According to HSE06, a Si vacancy near the interface of SiO2 on Si(001) under 1.5% biaxial compression (distance to interface 1: 2.1 Å, within Si, site coordination: 4 Si, Fermi level: Si VBM, reference phase: Si) (remark: one site in one model; not converged with the cell's size; not checked against measurements) has a formation energy (charge +2) of 1.90 eV. At the unimolecular rate theory on ωB97M-V//PBE0-D3(BJ) level, gaseous CH3CH(CH3)NC(CH3)NC(CH3)CH3 (10 Pa in 100 Pa of N2) (remark: this method missed its lab check on main-group rates; faster routes may be missing) shows a log10 of an upper bound on the total one-step unimolecular decomposition rate in s⁻¹ (100 °C) of -23.9, a log10 of an upper bound on the total one-step unimolecular decomposition rate in s⁻¹ (200 °C) of -14.5, a log10 of an upper bound on the total one-step unimolecular decomposition rate in s⁻¹ (300 °C) of -8.3, a log10 of an upper bound on the total one-step unimolecular decomposition rate in s⁻¹ (400 °C) of -4.0 and a temperature at which an upper bound on the total one-step unimolecular decomposition rate reaches 0.01 s⁻¹ of 460 °C. According to RPBE//rev-vdW-DF2, an adlayer of HfCp on Si-terminated HfSi(210) (axes b < c < a) (slab cell with a surface area of 1.07 nm²) (remark: not checked against measurements; lies above a mixture of thinner and denser layers in rev-vdW-DF2) has a mean formation energy per adsorbate (1.9 per nm², against Hf(s), CH4(g) and H2(g)) of 5.84 eV. According to LAK on r²SCAN geometries, an H atom (neighbours Zn at 1.71 Å (which has 3 O), Zn at 1.77 Å (4 O); nearest O at 2.44 and 2.63 Å) with the most spin in its sphere at an O vacancy holding two H (charge +1; as two H on metals; the missing O was bonded to 2 In and 1 Zn; nearest metals Zn at 1.8 Å, In at 2.1 Å, In at 2.2 Å, In at 3.2 Å and In at 3.4 Å) in amorphous In-Zn oxide (In:Zn = 1:1) (remark: a learned potential made the glass; the structure isn't a minimum in HSE06; this form is never the stable one in HSE06) has an isotropic ¹H hyperfine coupling of 506 MHz, a principal ¹H hyperfine value (smallest in size) of 504 MHz, a principal ¹H hyperfine value (middle in size) of 507 MHz and a principal ¹H hyperfine value (largest in size) of 509 MHz. At the RPBE level, a substitutional germanium atom next to a single vacancy in Cu (in the lowest-energy configuration along its migration path) (remark: a rival form or path lies close; the same calculation in PBEsol missed its lab check) shows a lowest principal value of the elastic dipole (positive if it expands the crystal) of -0.8 eV, a middle principal value of the elastic dipole (positive if it expands the crystal) of -0.7 eV and a highest principal value of the elastic dipole (positive if it expands the crystal) of -0.6 eV. According to optB88-vdW//rev-vdW-DF2, the reaction SiHOH* → OH* + SiH* on Si-terminated tetragonal WSi2(112) (remark: not checked against measurements) has a reaction energy (each species adsorbed separately) of -0.29 eV. At the PBEsol on r²SCAN geometries level, substitutional molybdenum on an tungsten site in a-Ru₄₆W₂₈N₂₆ (arithmetic mean over sites) (remark: not checked against measurements; a learned potential made the glass; only 2 sites gave a value) shows a substitution energy (against bulk Mo and bulk W) of -0.09 eV. At the r2SCAN level, an oxygen interstitial next to an oxygen interstitial in beta-Si₃N₄ (charge -2, on the N site with 3 Si at 1.73 to 1.74 Å, atom: O with 3 Si at 1.67 to 2.00 Å, part of the defect) shows a Bader charge of O (ground state) of -1.64 e. According to r2SCAN, an O atom (bonded to 1 In, 1 Ga and 1 Zn; 1.90 Å from the defect) at interstitial H (charge -1; as a hydroxyl; nearest metals Zn at 2.4 Å, Zn at 2.5 Å, Zn at 2.6 Å, In at 3.1 Å and Ga at 3.3 Å) in low-density a-InGaZnO₄ model with ρ = 5.24 g·cm⁻³ (remark: not checked against measurements; a learned potential made the glass; metals trap two of the electrons, and in HSE06 such forms are almost never as stable as charge +1; includes a lasting rearrangement of the glass; without the cell's charged background, about 0.2 eV higher per unit of positive charge; with the core hole its sign may differ) has an initial-state O 1s binding-energy shift (relative to its element's mean in the defect-free film) of -0.25 eV and an initial-state O 1s binding-energy shift (relative to the same atom without the defect) of 0.37 eV. At the r²SCAN+rVV10 level, MoCl5 adsorbed on a full inhibitor layer of aniline (bound by aniline → C6H6N* + ½ H2; 1.9 per nm²) on bare (0001) face of ruthenium (in-plane cell area 1.57 nm²) (remark: not checked against measurements; the inhibitors move aside, over an unknown barrier) shows a molecular adsorption energy (negative if bound) of -4.34 eV. At the r²SCAN+rVV10 level, the reaction Ru(EtCp)2 → Ru(EtCp)* + EtCp* (Ru(EtCp)2 = bis(ethylcyclopentadienyl)ruthenium) at a full inhibitor layer of butanal (bound by butanal → C4H7O* + ½ H2; 5.9 per nm²) on bare (110) face of molybdenum (in-plane cell area 1.54 nm²) (remark: not checked against measurements; a structure isn't fully relaxed; from a constrained structure, not a true saddle) shows a transition-state energy (relative to the separated reactants) of 8.16 eV, an activation barrier (from the adsorbed state) of 8.78 eV and a shift of the transition-state energy by the inhibitor (inhibited less uninhibited surface, each at its best site) of 10.65 eV. At the r2SCAN level, oxygen vacancy in amorphous In–Ga–Zn–O (In:Ga:Zn = 4:1:1) (remark: a learned potential made the glass; not checked against measurements) shows a standard deviation over samples of the long-range migration barrier from the deepest site (charge +2) of 0.25 eV. According to LDA on r²SCAN+rVV10 geometries, a free-standing (112) film of 10 cation layers cut from tetragonal (P42/nmc) Hf0.5Zr0.5O2 (indexed on a 3.6 × 3.6 × 5.2 Å cell, Hf and Zr in alternate planes, bare) (remark: not checked against measurements; it may have no barrier to the lower form; only metastable) has a surface energy (mean of both faces) of 1.9 J/m2, an energy relative to the bulk monoclinic (P21/c) phase of 509.3 meV per cation and a magnitude of the difference between its faces' vacuum levels of 0.00 eV. At the r²SCAN+rVV10 level, CO/Si(111):CH₃, with each top-layer Si bonded to a single CH₃ (non-dissociative adsorption, θ = 0.87 nm⁻²) shows a shortest nonbonded distance from adsorbate C to surface H of 2.82 Å and a largest change in C-O bond length on adsorption of 0.000 Å. At the PBEsol level, P42/nmc tetragonal Hf₀.₅Zr₀.₅O₂ containing 18.8% tin on the metal sites (stress-free, Hf₁₃Zr₁₃Sn₆O₆₄ SQS supercell, one configuration) (remark: not checked against measurements; the atoms moved further after the cell was relaxed, which leaves some stress) shows a mean optical permittivity of 5.26. At the RPBE + defect scattering theory level, a fluorine interstitial in AlMo₃ (Pm3̄n, No. 223) (remark: not checked against measurements) shows a residual resistivity in the dilute limit of 24.6 μΩ cm per at.%. At the ωB97M-V without VV10//ωB97X-D3(BJ) level, gaseous IrOCl (name: chlorooxoiridium) shows a dipole moment of 1.00 D. At the ωB97M-V//ωB97X-D3(BJ) level, gaseous Ge(OH)4 (name: tetrahydroxygermane) shows a O 2p share of the orbital emptied by vertical ionization of 99 % and a root-mean-square radius of the orbital emptied by vertical ionization of 1.9 Å. According to r²SCAN-D4/SMD//B3LYP-D4 with no outer waters, the formation of [Zn(CHN₄)(H₂O)₅]⁺ from [Zn(H₂O)₆]²⁺ and CHN₄⁻ with release of H₂O in aqueous solution (ligand, in any protonation state: tetrazolate) (remark: the same calculation in ωB97M-V/SMD missed its lab check; the method's mean absolute error on like measurements is 8.8 log units) has a log10 of the binding constant at 25 °C of 5.1. According to PBEsol ΔSCF on r²SCAN+rVV10 geometries, an O atom (in C5MoO5; bonded to C; one of 5 alike) of reacted Mo(CO)6 (split into C5MoO5 (on Al and Ni) and CO (on Ni)) on clean (110)-oriented NiAl surface (adsorbate coverage of 1.08 per nm²) (remark: not checked against measurements; other products may be lower) has a core-level O 1s binding-energy shift (relative to O bonded to C in gaseous hexacarbonylmolybdenum, after adding the adsorbate-free surface's work function) of -2.48 eV. At the HSE06 level, N_O in amorphous In-Ga-Zn-O (In:Ga:Zn = 2:1:1) (O site, d(Ga–O) = 1.83, 1.88 Å and d(In–O) = 2.12 Å in the defect-free cell) (remark: a learned potential made the glass; not checked against measurements, and a related check on crystals missed; one site in one model) shows a reaction energy of filling the O vacancy (negative if favourable) (from ½N2, charge 0 when empty and -1 when filled, Fermi level at the conduction band minimum) of 0.08 eV and a reaction energy of filling the O vacancy (negative if favourable) (from ½N2, charge +2 when empty and -1 when filled, Fermi level at the conduction band minimum) of 0.66 eV. According to RPBE, IrAl (CsCl type) (1 0 0) APB, Al-rich, displacement vector 1/2[1 1̄ 1] (remark: not checked against measurements) has an antiphase boundary energy (at the chemical potential of elemental Al) of 0.579 J/m². At the HSE06 ΔSCF on r²SCAN+rVV10 geometries level, a surface Zn atom (bonded to 3 O, and to N of the adsorbate; 0.7 Å below the adsorbate-free surface's top heavy atom) beside the adsorbed product of the step O-H* + Zr(NMe2)4 → O-Zr(NMe2)3* + HNMe2 on ZnO(0001) (wurtzite, hydroxylated, 5.6 bridging OH/nm²) (adsorbate coverage of 0.92 per nm²) (remark: its lab check passed, but had no case like this; the slab has an unscreened polarization field; the slab's own field lowers the top's lines by roughly 0.2 eV against the substrate's; its calibration, in a metal, may not carry over; the product may have lower forms) shows a core-level Zn 2p3/2 binding energy (from the vacuum level of the adsorbate-free surface, calibrated to one measured line) of 1024.10 eV. At the r²SCAN+rVV10 level, the etch step *NbOF + *F → NbOF2(g) (the Nb is an adatom, and takes F from the terrace) on Nb(110) with 0.8 F/nm² on the terrace (1.23 nm² slab cell) (remark: not checked against measurements; a higher saddle may lie on the way; the open-shell product is less sure) shows an overall barrier (largest rise from any state to a later one, desorption included) of 5.00 eV. According to HSE06-D3(BJ)//r²SCAN+rVV10, the reaction O-H* + RuCpEt(CO)2 → O-Ru(C5H5)(CO)2* + C2H6 (RuCpEt(CO)2 = dicarbonyl(cyclopentadienyl)(ethyl)ruthenium) at a full inhibitor layer of (dimethylamino)trimethylsilane (bound by SiMe3(NMe2) + H* → SiC3H9* + C2H7N; 2.8 per nm²), less one molecule per cell, on a-SiO₂ with an OH site density of 4.1 sites/nm² (in-plane cell area 1.45 nm²) (remark: not checked against measurements; one patch of a glass that a learned potential made; the slab has a lower form) has a reaction energy (from the separated reactants to the adsorbed products) of -0.12 eV and a reaction energy (from the separated reactants to the separated products) of -0.34 eV. At the optB88-vdW//rev-vdW-DF2 level, atomic Br adsorbed on N-terminated ε-TaN(10-11) (remark: the same calculation in rev-vdW-DF2 missed its lab check) shows an adsorption energy (negative if bound) of -4.32 eV and a formation energy (against HBr(g) and H2(g)) of -2.69 eV. At the r²SCAN ΔSCF level, a germanium-for-zirconium substitution next to a nitrogen-for-oxygen substitution in baddeleyite (ZrO₂) (charge -1, on the O site with 4 Zr at 2.15 to 2.27 Å, atom: Ge with 3 O at 1.81 to 1.91 Å and 1 N at 1.87 Å, part of the defect) (remark: such values missed their lab check) shows a core-level Ge 2p binding-energy shift (relative to Ge on Zr's site at charge 0) of -0.45 eV, an initial-state part of the Ge 2p shift (relative to Ge on Zr's site at charge 0) of -0.30 eV and a final-state (screening) part of the Ge 2p shift (relative to Ge on Zr's site at charge 0) of -0.15 eV. According to r²SCAN+rVV10, one CO molecule in Si₂₇C₁₈O₄₅H₅₄ supercell representing low-k OSG (SiCOH) with 2 terminal methyls per 3 Si (at rest in the lowest-energy site of one cell, centered 2.99 Å from the nearest atom of the pristine glass, shortest contact C–H 2.83 Å) (remark: the glass is a bond-switching model) has a Bader charge of the molecule of -0.01 e, a bond length in the molecule of 1.137 Å, a largest displacement of an atom of the glass of 0.23 Å and a strain energy of the glass of 0.00 eV. According to CCSD(T)//ωB97X-D3(BJ), the gas-phase dissociative electron attachment e⁻ + MoF4(NH2) → MoF3(NH2)⁻ + F (remark: not checked against measurements; some of this molecule's thresholds have a large triples correction) has a thermochemical threshold energy at 0 K of 2.98 eV. According to transition-state theory with Eckart tunneling on r²SCAN-D4//ωB97X-D3(BJ), the gas-phase reaction Si(CH3)3(N(CH3)2) + Si(OH)(NH2)3 → Si(CH3)3(OSi(NH2)3) + HN(CH3)2 (second reactant: a molecular model of a silanol on nitride; surface modeled: silicon nitride) (remark: not checked against measurements) has a log10 of the rate constant in cm³ molecule⁻¹ s⁻¹ (100 °C, high-pressure limit) of -24.4, a log10 of the rate constant in cm³ molecule⁻¹ s⁻¹ (200 °C, high-pressure limit) of -22.9, a log10 of the rate constant in cm³ molecule⁻¹ s⁻¹ (300 °C, high-pressure limit) of -21.9 and a log10 of the rate constant in cm³ molecule⁻¹ s⁻¹ (400 °C, high-pressure limit) of -21.2. According to RPBE-D3//r²SCAN+rVV10, 1,3-dimethylimidazol-2-ylidene adsorbed on 4H-SiC(0001), with one OH on each top Si atom (coverage 1.02 per nm², reacted: C5H9N2 (with H from the surface, unbound)) (remark: not checked against measurements; an idealized termination; other products may be lower) has a reactive adsorption energy from the gas (negative if exothermic) of -0.91 eV. At the BEEF-vdW on rescaled rev-vdW-DF2 geometries level, Ru substituting for one Cu atom at a depth of 1.0 Å in Al-terminated θ-CuAl₂(001) (remark: the same calculation in rev-vdW-DF2 missed its lab check on pure metals) shows a substitution energy (Ru taken from solid Ru, Cu returned to solid Cu) of -1.17 eV and a segregation energy (from the like site 3.5 Å deep, negative if this site is favored) of -0.13 eV.